Relaxed structures from a DFT study of W substituting for Ru at the Σ5 (210)[001] symmetric tilt grain boundary in CsCl-type RuAl

They can include metastable forms and reference structures, such as a clean host or a free molecule. Learned potentials proposed many of the starting structures, and made any amorphous part.

A bicrystal and its third vector (Al102Ru101W), relaxed in r2SCAN:
204
Lattice="8.9491 0 0 0 13.3405 -0.0097 0 -0.0168 23.1251" pbc="T T T"
Al 1.492 8.792 0.241
Al 4.475 8.789 0.241
Al 7.458 8.789 0.241
Ru 0 10.866 0.195
Ru 2.983 10.866 0.195
Ru 5.966 10.865 0.196
Al 1.492 2.017 0.324
Al 4.476 2.017 0.324
Al 7.457 2.017 0.324
Ru 0 4.005 0.526
Ru 2.983 4.005 0.526
Ru 5.966 4.008 0.52
Al 1.492 5.801 1.628
Al 4.474 5.802 1.628
Al 7.459 5.802 1.628
Al 1.492 12.463 1.624
Al 4.475 12.463 1.624
Al 7.458 12.463 1.624
Ru 0 7.879 1.983
Ru 2.983 7.879 1.983
Ru 5.966 7.88 1.986
Ru 0 1.17 2.052
Ru 2.984 1.17 2.052
Ru 5.966 1.169 2.052
Al 1.492 3.222 2.714
Al 4.475 3.221 2.716
Al 7.458 3.221 2.716
Al 1.492 9.858 2.738
Al 4.473 9.859 2.735
Al 7.46 9.859 2.735
Ru 0.001 11.798 3.45
Ru 0.001 5.169 3.47
Ru 2.983 5.169 3.47
Ru 5.967 5.166 3.467
Ru 2.983 11.798 3.45
Ru 5.967 11.799 3.451
Al 1.492 0.49 4.094
Al 4.473 0.491 4.094
Al 7.46 0.492 4.094
Al 1.492 7.2 4.065
Al 4.474 7.198 4.065
Al 7.459 7.198 4.065
Ru 0.003 2.489 4.709
Ru 2.981 2.489 4.709
Ru 5.967 2.486 4.708
Ru 0.003 9.164 4.723
Ru 2.982 9.164 4.723
Ru 5.967 9.165 4.717
Al 1.492 4.462 5.456
Al 4.471 4.461 5.452
Al 7.462 4.461 5.453
Al 1.492 11.117 5.501
Al 4.478 11.119 5.496
Al 7.455 11.119 5.495
Ru 0.006 6.509 6.074
Ru 2.977 6.509 6.075
Ru 5.966 6.502 6.066
Ru 0 13.138 6.076
Ru 2.984 13.138 6.076
Ru 5.967 13.137 6.077
Al 1.492 1.816 6.708
Al 4.472 1.818 6.704
Al 7.462 1.818 6.704
Al 1.492 8.51 6.722
Al 4.475 8.5 6.696
Al 7.458 8.499 6.696
Ru 0.004 3.797 7.445
Ru 2.98 3.796 7.444
Ru 5.966 3.796 7.436
Ru 2.997 10.429 7.51
Ru 5.967 10.404 7.525
Ru 8.935 10.43 7.509
Al 1.492 5.814 8
Al 4.46 5.813 7.984
Al 7.473 5.813 7.984
Al 1.492 12.474 8.041
Al 4.479 12.477 8.044
Al 7.454 12.477 8.044
Ru 0.004 1.15 8.731
Ru 2.98 1.151 8.731
Ru 5.967 1.158 8.725
Ru 2.999 7.815 8.836
Ru 5.966 7.767 8.799
Ru 8.935 7.816 8.835
Al 1.492 3.071 9.467
Al 4.458 3.057 9.459
Al 7.475 3.057 9.459
Al 1.492 9.815 9.518
Al 4.504 9.736 9.63
Al 7.429 9.736 9.63
Ru 5.967 5.106 9.932
Ru 0.001 5.16 9.999
Ru 2.984 5.16 9.999
Ru 2.986 11.835 10.074
Ru 5.966 11.838 10.068
Ru 8.947 11.835 10.074
Al 1.492 0.528 10.603
Al 4.478 0.534 10.596
Al 7.456 0.534 10.596
W 1.491 7.19 10.715
Ru 4.601 7.114 10.805
Ru 7.333 7.114 10.806
Ru 2.987 2.433 11.762
Ru 5.966 2.435 11.769
Ru 8.945 2.433 11.762
Al 1.492 4.474 11.825
Al 4.49 4.505 11.809
Al 7.443 4.504 11.809
Ru 0.02 9.154 11.907
Ru 2.964 9.153 11.907
Al 1.492 11.22 11.877
Al 4.468 11.262 11.885
Al 7.464 11.263 11.885
Ru 5.966 9.297 12.079
Al 1.491 0.836 13.194
Al 4.472 0.831 13.193
Al 7.461 0.831 13.193
Al 4.49 7.502 13.199
Al 7.443 7.502 13.2
Al 1.492 7.484 13.283
Ru 2.986 5.424 13.544
Ru 8.946 5.424 13.544
Ru 5.966 5.424 13.552
Ru 0.009 12.11 13.602
Ru 2.974 12.111 13.602
Ru 5.966 12.124 13.602
Al 1.492 3.439 14.316
Al 4.474 3.435 14.306
Al 7.458 3.435 14.306
Al 1.492 10.085 14.305
Al 4.495 10.09 14.295
Al 7.438 10.09 14.295
Ru 0.001 1.496 15.024
Ru 2.982 1.496 15.024
Ru 5.966 1.5 15.021
Ru 2.997 8.149 15.037
Ru 5.966 8.138 15.039
Ru 8.936 8.149 15.037
Al 1.492 6.096 15.634
Al 4.476 6.098 15.628
Al 7.457 6.098 15.628
Al 1.492 12.804 15.661
Al 4.478 12.805 15.654
Al 7.454 12.804 15.654
Ru -0.001 4.133 16.293
Ru 2.985 4.133 16.293
Ru 5.967 4.134 16.29
Ru 2.988 10.818 16.273
Ru 5.966 10.818 16.287
Ru 8.945 10.818 16.274
Al 4.479 8.849 17.029
Al 7.453 8.849 17.028
Al 1.492 8.85 17.02
Al 1.492 2.192 17.085
Al 4.476 2.192 17.083
Al 7.457 2.192 17.084
Ru 2.984 0.171 17.641
Ru 5.966 0.171 17.641
Ru 8.948 0.17 17.641
Ru 0 6.801 17.618
Ru 2.984 6.801 17.618
Ru 5.967 6.795 17.623
Al 1.492 4.809 18.274
Al 4.474 4.808 18.275
Al 7.46 4.808 18.275
Al 1.492 11.486 18.266
Al 4.473 11.487 18.272
Al 7.46 11.487 18.272
Ru 0.002 9.505 19.01
Ru 2.982 9.505 19.01
Ru 5.967 9.506 19.015
Ru 0.001 2.901 19.119
Ru 2.984 2.901 19.119
Ru 5.967 2.902 19.119
Al 1.492 7.478 19.533
Al 4.475 7.477 19.536
Al 7.457 7.477 19.536
Al 1.492 0.819 19.602
Al 4.475 0.819 19.602
Al 7.458 0.819 19.602
Ru 0.001 12.137 20.293
Ru 2.983 12.137 20.293
Ru 5.967 12.137 20.293
Ru 0.001 5.518 20.376
Ru 2.983 5.518 20.376
Ru 5.966 5.514 20.38
Al 1.492 10.225 21.033
Al 4.475 10.225 21.034
Al 7.458 10.225 21.034
Al 1.492 3.594 21.254
Al 4.472 3.593 21.254
Al 7.461 3.593 21.254
Ru 0 8.128 21.514
Ru 2.983 8.128 21.514
Ru 5.966 8.125 21.515
Ru 0 1.462 21.615
Ru 2.983 1.462 21.615
Ru 5.966 1.464 21.614
Al 1.492 12.757 22.158
Al 4.476 12.757 22.158
Al 7.457 12.757 22.158
Ru 1.492 6.161 22.356
Ru 4.471 6.159 22.356
Ru 7.462 6.159 22.356
